Relaxed structures from a DFT study of these cases:
- an N vacancy with added H near the interface of HfO2 on GaN(0001)
- an N vacancy near the interface of HfO2 on GaN(0001)

They can include metastable forms and reference structures, such as a clean host or a free molecule. Learned potentials proposed many of the starting structures, and made any amorphous part.

A periodic cell (Ga75H5Hf36N74O73, charge +4), relaxed in r2SCAN:
263
Lattice="11.4785 0 0 -0.4415 11.47 0 0.3635 -0.1144 23.3649" pbc="T T T"
N 8.936 2.64 0.023
N 5.783 3.455 0.04
N 6.742 0.452 0.059
N 0.597 1.661 0.1
N 2.569 4.04 0.133
N 10.966 4.761 0.113
N 4.881 6.436 0.127
N 10.28 7.901 0.064
N 1.004 10.298 0.1
N 8.022 5.675 0.244
N 1.858 7.076 0.215
N 7.03 8.666 0.199
N 4.179 9.38 0.198
N 3.669 1.03 0.312
N 9.349 10.97 0.289
Ga 4.378 4.62 0.735
Ga 0.563 8.477 0.718
Ga 8.85 9.113 0.697
Ga 2.812 10.639 0.747
Ga 8.5 0.883 0.778
Ga 5.406 1.678 0.819
Ga 10.717 2.954 0.776
Ga 7.556 3.829 0.765
Ga 1.243 5.307 0.827
Ga 9.84 6.146 0.816
Ga 5.86 10.115 0.838
Ga 2.255 2.248 0.894
Ga 3.573 7.663 0.945
Ga -0.324 11.452 0.948
Ga 6.655 6.889 0.954
N 8.474 0.788 2.738
N 7.578 3.838 2.734
N 4.446 4.6 2.723
N 0.517 8.424 2.715
N 8.894 9.162 2.704
N 2.741 10.697 2.744
N 5.385 1.568 2.763
N 2.272 2.283 2.821
N 10.679 3.026 2.758
N 1.353 5.343 2.781
N 9.78 6.125 2.771
N 5.835 9.999 2.792
N -0.366 11.454 2.847
N 6.672 6.88 2.852
N 3.585 7.651 2.858
Ga 6.714 0.303 3.41
Ga 3.62 1.008 3.389
Ga 0.505 1.777 3.45
Ga 8.905 2.561 3.392
Ga 5.802 3.355 3.38
Ga 2.698 4.082 3.401
Ga 11.079 4.819 3.407
Ga 8.025 5.603 3.42
Ga 4.898 6.352 3.432
Ga 1.793 7.13 3.406
Ga 10.227 7.919 3.37
Ga 7.145 8.692 3.402
Ga 4.067 9.454 3.407
Ga 0.984 10.176 3.404
Ga 9.322 10.937 3.384
N 5.804 3.318 5.341
N 10.216 7.893 5.348
N 9.333 10.935 5.347
N 6.701 0.254 5.369
N 3.605 1.005 5.351
N 0.498 1.771 5.398
N 8.895 2.541 5.363
N 2.704 4.069 5.37
N 11.088 4.823 5.382
N 8.01 5.591 5.378
N 4.912 6.352 5.381
N 1.809 7.116 5.39
N 7.136 8.656 5.378
N 4.051 9.418 5.377
N 0.95 10.173 5.371
Ga 11.533 -0.022 5.987
Ga 8.475 0.747 5.979
Ga 5.37 1.531 5.96
Ga 2.274 2.275 5.979
Ga 10.652 3.043 6.017
Ga 7.565 3.804 5.997
Ga 4.474 4.568 5.987
Ga 1.373 5.322 6
Ga 9.772 6.114 5.99
Ga 6.679 6.865 5.989
Ga 3.591 7.628 5.967
Ga 0.485 8.399 5.995
Ga 8.906 9.164 6
Ga 5.816 9.935 5.984
Ga 2.716 10.692 5.968
N 8.485 0.715 7.944
N 5.374 1.506 7.919
N 2.275 2.258 7.943
N 4.475 4.555 7.94
N 2.703 10.671 7.929
N 11.527 -0.024 7.959
N 10.654 3.033 8.001
N 7.559 3.779 7.973
N 1.373 5.309 8.024
N 9.755 6.103 7.961
N 6.661 6.844 7.968
N 3.583 7.601 7.966
N 0.476 8.381 7.995
N 8.914 9.152 7.98
N 5.805 9.909 7.985
Ga 6.714 0.259 8.512
Ga 3.614 0.984 8.528
Ga 1.812 7.114 8.469
Ga 7.161 8.615 8.543
Ga 4.006 9.395 8.51
Ga 0.519 1.746 8.584
Ga 8.88 2.488 8.577
Ga 5.774 3.28 8.584
Ga 2.745 4.017 8.578
Ga 11.044 4.831 8.599
Ga 7.997 5.571 8.576
Ga 4.897 6.31 8.6
Ga 10.187 7.857 8.648
Ga 0.934 10.189 8.555
Ga 9.348 10.927 8.651
N 6.735 0.215 10.503
N 3.645 0.955 10.46
N 5.746 3.251 10.545
N 2.761 4.003 10.55
N 7.96 5.558 10.538
N 7.15 8.619 10.545
N 4.011 9.374 10.531
N 0.949 10.182 10.507
N 0.539 1.751 10.576
N 8.864 2.447 10.559
N 11.024 4.85 10.612
N 4.846 6.285 10.585
O 1.808 7.117 10.564
N 10.186 7.827 10.642
N 9.369 10.915 10.648
Ga 5.809 9.905 10.749
Ga 7.519 3.747 11.036
Ga 1.367 5.2 11.001
Ga 2.354 2.198 11.125
Ga 10.634 3.008 11.054
Ga 6.644 6.844 11.109
Ga 0.413 8.484 11.13
Ga 2.708 10.697 11.123
Ga 5.387 1.454 11.15
Ga 3.639 7.616 11.191
Ga 11.578 -0.027 11.264
Ga 8.452 0.661 11.265
Ga 4.484 4.495 11.378
Ga 9.642 6.08 11.368
Ga 8.885 9.141 11.37
O 1.749 5.387 12.783
O 5.463 1.075 12.94
O 10.548 2.834 12.923
O 7.482 3.634 12.898
O 6.418 6.909 12.946
H 8.846 9.159 12.917
O 2.695 10.792 12.947
O 2.511 1.979 12.997
O 0.697 8.627 12.969
O 0.413 0.054 13.138
O 3.478 7.783 13.061
O 8.315 0.652 13.231
O 9.098 6.102 13.171
O 4.754 4.391 13.254
H 1.591 4.591 13.439
Hf 1.587 7.088 13.929
Hf 0.663 1.986 13.971
Hf 8.824 2.523 13.962
Hf 3.964 0.887 14.104
Hf 6.776 5.19 14.069
Hf 5.138 7.96 14.261
Hf 1.203 10.195 14.329
O 1.475 3.737 14.594
O 0.009 6.075 14.702
O 6.677 9.246 14.705
O 5.129 6.198 14.91
Hf 7.144 11.248 15.031
O 8.666 4.22 15.095
Hf 9.532 6.15 15.115
O 10.377 1.916 15.334
Hf 3.987 4.484 15.261
O 2.901 10.754 15.347
O 2.585 6.017 15.367
O 1.42 1.013 15.539
O 1.505 8.341 15.493
O 5.628 0.435 15.599
O 3.966 2.384 15.614
O 7.85 1.769 15.741
O 5.998 4.078 15.746
O 7.543 6.539 15.671
O 11.291 10.101 15.755
O 8.707 10.646 16.014
O 4.239 8.472 16.084
Hf 0.817 4.796 16.211
O 9.725 7.863 16.345
Hf 7.779 8.689 16.612
Hf 11.084 0.289 16.688
O 10.217 5.006 16.804
Hf 5.989 2.181 16.86
Hf 4.24 10.445 16.852
Hf 9.339 3.046 17.011
O 2.634 4.163 16.997
Hf 2.919 7.197 17.05
O 6.35 10.184 17.027
Hf 2.474 2.054 17.228
O 0.301 3.139 17.237
O 4.534 5.657 17.169
Hf 0.031 8.603 17.205
O 0.818 6.485 17.407
Hf 6.631 5.488 17.462
O 7.497 3.502 17.656
O 3.621 0.452 17.863
O 6.704 7.52 17.949
O 2.044 8.895 17.937
O 9.902 1.396 18.036
O 1.042 0.886 18.052
O 4.43 2.759 18.221
O 10.693 10.22 18.155
O 6.212 0.855 18.37
O 8.486 5.971 18.589
O 8.248 9.421 18.598
Hf 10.436 5.775 18.75
O 4.522 9.788 18.799
Hf 3.73 4.644 18.85
O 3.099 6.649 19.013
O 10.778 7.731 19.084
Hf 6.484 10.494 19.133
Hf 11.559 2.278 19.221
O 5.787 4.901 19.244
O 2.044 3.172 19.293
O 10.142 3.802 19.3
Hf 4.409 0.997 19.758
Hf 7.865 7.579 19.769
Hf 2.929 8.927 19.764
Hf 9.739 10.445 19.894
O 8.429 0.101 20.351
O 11.356 0.611 20.432
O 6.503 8.932 20.488
O 2.558 10.727 20.486
O 5.62 2.424 20.736
O 5.838 -0.035 20.766
O 10.042 5.938 20.895
O 1.514 7.935 20.935
O 9.144 8.682 20.916
O 3.9 4.654 20.984
O 1.351 5.26 20.993
O 2.873 1.585 21.139
O 4.111 7.877 21.053
O 11.282 9.838 21.141
O 11.58 2.957 21.214
O 7.98 3.435 21.162
Hf 6.143 4.359 21.18
O 6.899 6.419 21.191
Hf 10.975 7.816 21.278
Hf 7.213 1.287 21.467
Hf 2.069 3.431 21.521
Hf 1.479 -0.053 21.605
Hf 9.96 4.003 21.595
Hf 2.755 6.46 21.587
Hf 5.803 8.042 22.121
H 8.245 5.812 22.624
H 9.788 10.894 22.639
H 3.995 1.018 22.663

A periodic cell (Ga75H5Hf36N74O73, charge +4), relaxed in r2SCAN:
263
Lattice="11.4785 0 0 -0.4415 11.47 0 0.3635 -0.1144 23.3649" pbc="T T T"
N 8.897 2.631 0.015
N 5.761 3.445 0.04
N 6.712 0.449 0.073
N 0.57 1.658 0.1
N 2.549 4.039 0.13
N 10.93 4.757 0.12
N 4.851 6.429 0.117
N 10.259 7.895 0.06
N 0.983 10.294 0.105
N 7.994 5.665 0.24
N 1.83 7.08 0.239
N 7.003 8.659 0.193
N 4.151 9.371 0.192
N 3.643 1.027 0.308
N 9.322 10.968 0.286
Ga 4.356 4.61 0.738
Ga 0.533 8.478 0.729
Ga 8.824 9.11 0.687
Ga 2.789 10.636 0.749
Ga 8.472 0.875 0.787
Ga 5.377 1.671 0.835
Ga 10.685 2.942 0.769
Ga 7.529 3.822 0.776
Ga 1.213 5.296 0.828
Ga 9.809 6.144 0.817
Ga 5.837 10.111 0.84
Ga 2.226 2.244 0.889
Ga 6.631 6.884 0.949
Ga -0.353 11.454 0.942
Ga 3.553 7.657 0.957
N 8.445 0.778 2.744
N 7.552 3.825 2.745
N 4.428 4.585 2.721
N 0.486 8.418 2.719
N 8.86 9.157 2.694
N 2.719 10.69 2.737
N 5.357 1.557 2.773
N 2.247 2.27 2.817
N 10.647 3.012 2.752
N 1.328 5.328 2.78
N 9.748 6.116 2.766
N 6.647 6.867 2.845
N 5.806 9.988 2.787
N 11.08 11.451 2.842
N 3.564 7.638 2.864
Ga 6.687 0.287 3.418
Ga 3.594 0.998 3.4
Ga 8.88 2.545 3.405
Ga 5.777 3.339 3.398
Ga 2.68 4.065 3.396
Ga 11.045 4.804 3.393
Ga 7.997 5.593 3.428
Ga 4.88 6.334 3.433
Ga 1.766 7.119 3.4
Ga 10.186 7.912 3.359
Ga 7.115 8.68 3.403
Ga 4.04 9.446 3.408
Ga 0.958 10.181 3.39
Ga 9.292 10.928 3.388
Ga 0.478 1.771 3.451
N 10.162 7.883 5.327
N 0.922 10.187 5.345
N 6.673 0.227 5.371
N 3.583 0.987 5.361
N 0.476 1.768 5.403
N 8.873 2.515 5.378
N 5.781 3.293 5.362
N 2.696 4.045 5.361
N 11.056 4.803 5.362
N 7.987 5.574 5.387
N 4.899 6.324 5.377
N 1.777 7.104 5.387
N 7.097 8.636 5.372
N 4.019 9.403 5.366
N 9.298 10.924 5.351
Ga 3.585 7.608 5.943
Ga 0.43 8.418 5.925
Ga 11.498 -0.025 5.984
Ga 8.433 0.724 6.007
Ga 5.352 1.496 5.984
Ga 2.256 2.257 5.991
Ga 10.627 3.033 6.029
Ga 7.547 3.784 6.005
Ga 4.457 4.551 6.007
Ga 1.347 5.282 5.952
Ga 9.755 6.099 5.983
Ga 6.658 6.851 6.01
Ga 8.855 9.154 6.006
Ga 5.78 9.911 6.001
Ga 2.688 10.673 5.974
N 5.365 1.448 7.944
N 3.559 7.551 7.929
N 0.407 8.413 7.889
N 2.672 10.64 7.932
N 11.486 -0.019 7.954
N 8.426 0.685 7.978
N 2.263 2.244 7.963
N 10.641 3.034 8.024
N 7.553 3.751 7.976
N 4.465 4.53 7.971
N 1.361 5.268 7.962
N 9.764 6.085 7.959
N 6.646 6.818 7.99
N 8.847 9.148 7.98
N 5.748 9.858 7.976
Ga 1.735 7.108 8.217
Ga 3.597 0.949 8.538
Ga 3.965 9.335 8.538
Ga 0.891 10.185 8.533
Ga 6.669 0.157 8.598
Ga 0.501 1.736 8.595
Ga 8.871 2.453 8.587
Ga 5.771 3.23 8.572
Ga 2.725 4.009 8.586
Ga 11.072 4.831 8.614
Ga 8.002 5.546 8.562
Ga 4.882 6.296 8.641
Ga 10.148 7.87 8.598
Ga 7.096 8.606 8.607
Ga 9.312 10.913 8.66
O 1.526 7.247 10.215
H 2.329 7.807 10.318
N 3.628 0.917 10.475
N 5.78 3.168 10.523
N 8.062 5.486 10.519
N 3.844 9.21 10.501
N 0.878 10.218 10.495
N 6.679 0.046 10.598
N 0.539 1.763 10.585
N 8.908 2.406 10.57
N 2.766 4.016 10.604
N 10.108 7.863 10.575
N 7.079 8.569 10.583
N 11.179 4.904 10.686
N 4.943 6.216 10.652
N 9.341 10.909 10.656
Ga 7.554 3.695 10.992
Ga 2.35 2.179 11.136
Ga 10.674 3.044 11.075
Ga 1.54 5.364 11.064
Ga 6.766 6.753 11.138
Ga 0.247 8.583 11.14
Ga 5.651 9.733 11.126
Ga 2.661 10.64 11.106
Ga 5.389 1.38 11.161
Ga 11.532 0.01 11.287
Ga 8.409 0.618 11.29
Ga 4.534 4.409 11.345
Ga 9.725 6.104 11.317
Ga 8.802 9.137 11.351
Ga 3.988 7.555 11.605
O 2.515 6.449 12.391
O 7.498 3.525 12.843
O 4.96 8.682 12.781
O 10.593 2.874 12.948
H 8.831 9.178 12.896
O 2.651 10.756 12.936
O 5.483 1.01 12.953
O 2.521 1.936 13.003
O 6.705 6.591 12.986
O 0.66 8.605 12.955
O 9.402 6.315 13.113
O 0.393 0.083 13.167
O 4.741 4.06 13.205
O 8.35 0.65 13.293
Hf 0.717 2.038 13.999
Hf 8.876 2.515 13.969
Hf 6.555 4.872 14.049
Hf 1.322 6.963 13.969
Hf 3.973 0.836 14.094
Hf 1.19 10.184 14.313
Hf 5.7 7.823 14.421
O 1.633 3.73 14.649
O 11.379 5.835 14.649
O 4.814 6.087 14.569
O 7.073 9.245 14.848
O 8.502 4.267 15.011
Hf 9.379 6.143 15.04
Hf 3.773 4.411 15.146
Hf 7.202 11.298 15.129
O 10.384 2.011 15.377
O 2.447 6.002 15.363
O 1.549 8.314 15.385
O 2.886 10.738 15.353
O 5.646 0.428 15.604
O 1.38 1.009 15.576
O 3.913 2.311 15.625
O 7.305 6.558 15.579
O 7.859 1.809 15.781
O 5.816 4.047 15.792
O 11.327 10.069 15.804
O 4.394 8.465 16.019
Hf 0.77 4.756 16.242
O 8.794 10.786 16.157
O 9.719 7.814 16.325
Hf 11.117 0.282 16.729
Hf 7.908 8.796 16.737
O 10.135 4.952 16.769
Hf 4.256 10.432 16.83
Hf 5.912 2.189 16.891
Hf 3.009 7.236 16.914
O 2.637 4.177 17.016
Hf 9.292 3.013 17.065
O 4.539 5.764 17.113
O 6.389 10.25 17.053
Hf 2.47 2.054 17.24
Hf 0.045 8.578 17.248
O 0.318 3.119 17.284
O 0.721 6.469 17.375
Hf 6.594 5.518 17.467
O 7.435 3.535 17.64
O 3.653 0.454 17.847
O 2.072 8.904 17.838
O 6.764 7.57 17.96
O 1.073 0.885 18.119
O 9.919 1.395 18.087
O 4.387 2.772 18.25
O 10.719 10.204 18.2
O 6.216 0.894 18.418
O 8.449 5.97 18.583
Hf 10.39 5.763 18.711
O 8.266 9.49 18.675
Hf 3.695 4.712 18.823
O 4.534 9.775 18.779
O 3.057 6.697 18.917
O 10.75 7.721 19.084
O 5.739 4.941 19.235
Hf 6.471 10.529 19.175
Hf 11.558 2.288 19.252
O 2.019 3.25 19.328
O 10.111 3.799 19.289
Hf 2.928 8.894 19.707
Hf 4.388 1 19.767
Hf 7.868 7.577 19.815
Hf 9.741 10.472 19.939
O 8.415 0.13 20.405
O 11.357 0.624 20.477
O 6.503 8.939 20.506
O 2.559 10.705 20.456
O 5.815 -0.023 20.789
O 5.582 2.442 20.75
O 9.99 5.948 20.876
O 1.518 7.952 20.92
O 9.15 8.688 20.945
O 3.858 4.695 20.968
O 4.105 7.858 21.008
O 2.839 1.587 21.124
O 1.307 5.309 21.061
O 11.288 9.826 21.142
O 11.556 2.991 21.223
O 7.945 3.459 21.16
Hf 6.101 4.369 21.179
O 6.88 6.42 21.196
Hf 10.976 7.799 21.274
Hf 7.188 1.317 21.499
Hf 2.054 3.458 21.506
Hf 1.493 -0.073 21.601
Hf 9.926 4.022 21.604
Hf 2.735 6.486 21.628
Hf 5.769 8.05 22.126
H 8.208 5.798 22.621
H 9.758 10.909 22.638
H 3.983 1.019 22.659

A periodic cell (Ga75H5Hf36N74O73, charge +4), relaxed in r2SCAN:
263
Lattice="11.4785 0 0 -0.4415 11.47 0 0.3635 -0.1144 23.3649" pbc="T T T"
N 8.908 2.618 0.025
N 5.761 3.42 0.035
N 6.709 0.436 0.072
N 0.569 1.64 0.122
N 2.55 4.019 0.121
N 10.936 4.739 0.12
N 4.85 6.407 0.101
N 10.248 7.878 0.085
N 0.981 10.271 0.106
N 7.992 5.649 0.249
N 1.813 7.062 0.21
N 6.988 8.643 0.192
N 4.146 9.356 0.185
N 3.645 1.008 0.327
N 9.319 10.952 0.295
Ga 4.357 4.591 0.734
Ga 0.527 8.461 0.742
Ga 8.806 9.098 0.697
Ga 8.469 0.86 0.792
Ga 5.376 1.654 0.847
Ga 10.699 2.926 0.794
Ga 7.524 3.807 0.781
Ga 1.217 5.276 0.827
Ga 9.806 6.118 0.832
Ga 5.827 10.093 0.837
Ga 2.79 10.618 0.759
Ga 2.226 2.225 0.9
Ga 6.624 6.869 0.945
Ga 3.547 7.64 0.937
Ga -0.354 11.439 0.952
N 8.448 0.773 2.745
N 7.553 3.817 2.745
N 4.428 4.578 2.716
N 0.489 8.409 2.719
N 8.862 9.149 2.699
N 2.717 10.683 2.743
N 5.36 1.552 2.779
N 2.249 2.267 2.824
N 10.651 3.007 2.766
N 1.332 5.322 2.773
N 9.753 6.107 2.776
N 6.647 6.86 2.84
N 3.563 7.63 2.844
N 5.807 9.983 2.784
N -0.395 11.44 2.85
Ga 6.69 0.282 3.42
Ga 3.595 0.994 3.403
Ga 8.882 2.54 3.412
Ga 5.778 3.335 3.401
Ga 2.681 4.063 3.404
Ga 11.056 4.8 3.408
Ga 7.996 5.587 3.429
Ga 4.878 6.33 3.43
Ga 1.77 7.112 3.402
Ga 10.192 7.906 3.371
Ga 7.114 8.673 3.401
Ga 4.041 9.436 3.406
Ga 0.959 10.168 3.403
Ga 9.294 10.922 3.394
Ga 0.482 1.762 3.46
N 10.181 7.885 5.341
N 6.68 0.233 5.37
N 3.587 0.997 5.36
N 0.481 1.766 5.408
N 8.879 2.521 5.381
N 5.785 3.298 5.362
N 2.693 4.055 5.365
N 11.071 4.806 5.372
N 7.989 5.577 5.383
N 4.902 6.33 5.371
N 1.787 7.107 5.373
N 7.106 8.637 5.365
N 4.025 9.406 5.36
N 0.925 10.178 5.355
N 9.304 10.927 5.353
Ga 11.506 -0.027 5.989
Ga 8.44 0.729 6.009
Ga 5.357 1.502 5.986
Ga 2.259 2.267 5.995
Ga 10.636 3.037 6.034
Ga 7.55 3.789 6.008
Ga 4.456 4.558 6.002
Ga 1.359 5.307 5.984
Ga 9.759 6.096 5.981
Ga 6.661 6.855 6.005
Ga 3.582 7.613 5.95
Ga 0.457 8.404 5.96
Ga 8.863 9.156 6.003
Ga 5.79 9.914 5.992
Ga 2.694 10.682 5.965
N 5.372 1.465 7.946
N 9.764 6.082 7.949
N 3.583 7.579 7.917
N 0.443 8.41 7.931
N 2.678 10.672 7.913
N 11.499 -0.014 7.959
N 8.44 0.697 7.977
N 2.264 2.263 7.965
N 10.648 3.041 8.025
N 7.555 3.765 7.977
N 4.462 4.544 7.961
N 1.373 5.304 7.982
N 6.656 6.834 7.985
N 8.859 9.157 7.974
N 5.77 9.876 7.96
Ga 1.793 7.135 8.38
Ga 3.6 0.972 8.538
Ga 3.977 9.372 8.51
Ga 0.915 10.202 8.534
Ga 6.68 0.17 8.592
Ga 0.507 1.743 8.601
Ga 8.875 2.468 8.585
Ga 5.768 3.254 8.566
Ga 2.723 4.03 8.593
Ga 11.08 4.842 8.615
Ga 8.004 5.561 8.566
Ga 4.887 6.311 8.62
Ga 10.155 7.865 8.569
Ga 7.106 8.622 8.604
Ga 9.325 10.922 8.656
O 1.681 7.197 10.307
N 3.888 9.329 10.441
N 3.623 0.963 10.479
N 5.761 3.218 10.517
N 8.031 5.521 10.527
N 10.148 7.851 10.536
N 0.907 10.208 10.513
N 6.69 0.072 10.59
N 0.536 1.753 10.592
N 8.896 2.425 10.57
N 2.74 4.043 10.609
N 4.892 6.262 10.625
N 7.108 8.594 10.594
N 11.146 4.89 10.674
N 9.354 10.92 10.655
Ga 0.392 8.466 10.937
Ga 7.542 3.722 10.984
Ga 1.502 5.409 11.032
Ga 5.399 1.417 11.122
Ga 2.337 2.215 11.139
Ga 10.67 3.041 11.063
Ga 6.707 6.787 11.127
Ga 5.654 9.747 11.114
Ga 2.684 10.681 11.103
Ga 11.553 -0.013 11.305
Ga 8.415 0.633 11.273
Ga 4.5 4.458 11.34
Ga 9.718 6.109 11.302
Ga 8.86 9.134 11.303
Ga 3.745 7.616 11.352
O 2.49 6.421 12.453
O 4.884 8.656 12.672
O 7.465 3.543 12.835
O 5.523 1.099 12.922
O 10.594 2.893 12.946
H 9.029 9.135 12.864
O 2.667 10.794 12.949
O 2.508 1.991 13.02
O 6.718 6.611 12.987
O 0.324 8.547 12.964
O 9.481 6.344 13.12
H 10.832 8.593 13.114
O 0.404 0.092 13.182
O 4.713 4.127 13.227
O 8.375 0.671 13.282
Hf 0.688 2.058 14.016
Hf 8.867 2.552 13.954
Hf 6.516 4.895 14.03
Hf 1.404 6.98 14.004
Hf 4.017 0.941 14.051
Hf 5.666 7.889 14.292
Hf 1.301 10.345 14.45
O 4.743 6.182 14.609
O 1.58 3.758 14.721
O 11.39 6.013 14.832
O 7.076 9.268 14.773
O 8.458 4.31 14.963
O 2.038 8.469 15.026
Hf 9.364 6.144 15.051
Hf 7.27 11.302 15.107
Hf 3.751 4.463 15.222
O 10.408 2.045 15.37
O 3.001 10.902 15.392
O 1.338 0.874 15.53
O 2.374 6.043 15.536
O 5.733 0.527 15.561
O 3.888 2.352 15.629
O 7.309 6.617 15.611
O 7.928 1.819 15.778
O 5.821 4.065 15.776
O -0.033 9.863 15.897
O 4.581 8.615 16.032
O 8.872 10.739 16.089
Hf 0.725 4.788 16.336
O 9.665 7.807 16.371
Hf 11.13 0.146 16.741
Hf 7.827 8.725 16.692
O 10.055 4.9 16.792
Hf 3.246 7.359 16.822
Hf 5.949 2.23 16.877
Hf 4.374 10.59 16.852
O 6.483 10.298 17.033
Hf 9.336 2.93 17.065
O 2.607 4.174 17.068
O 4.561 5.725 17.08
Hf 2.476 2.055 17.282
O 0.274 3.127 17.34
Hf 11.396 8.464 17.437
Hf 6.638 5.491 17.473
O 7.45 3.493 17.636
O 0.505 6.388 17.619
O 1.985 8.77 17.773
O 3.601 0.452 17.898
O 6.759 7.549 17.988
O 1.056 0.854 18.089
O 9.937 1.303 18.079
O 4.418 2.79 18.219
O 6.103 0.795 18.329
O 10.715 10.169 18.277
O 8.38 5.878 18.65
O 8.258 9.472 18.678
O 4.528 9.705 18.719
Hf 3.699 4.734 18.816
Hf 10.329 5.658 18.788
O 3.156 6.742 18.838
O 5.736 4.936 19.219
O 10.398 7.688 19.16
Hf 6.465 10.496 19.186
Hf 11.555 2.223 19.27
O 2.077 3.083 19.313
O 10.074 3.7 19.348
Hf 2.907 8.846 19.647
Hf 4.366 1.019 19.778
Hf 7.928 7.585 19.795
Hf 9.693 10.456 19.992
O 8.379 0.137 20.394
O 2.527 10.649 20.425
O 11.339 0.586 20.508
O 6.491 8.913 20.488
O 5.583 2.444 20.722
O 5.795 -0.026 20.764
O 1.441 7.861 20.813
O 1.373 5.223 20.926
O 10.011 5.881 20.948
O 3.886 4.689 20.963
O 4.053 7.867 21.024
O 9.092 8.728 21.063
O 11.285 9.788 21.141
O 2.861 1.524 21.187
O 11.593 2.959 21.234
O 7.932 3.431 21.179
Hf 6.11 4.391 21.169
O 6.892 6.416 21.181
Hf 10.91 7.79 21.328
Hf 7.16 1.325 21.511
Hf 2.086 3.409 21.504
Hf 9.933 3.945 21.646
Hf 2.702 6.467 21.601
Hf 1.06 11.34 21.608
Hf 5.765 8.025 22.107
H 8.228 5.777 22.626
H 9.76 10.893 22.648
H 3.975 0.996 22.678
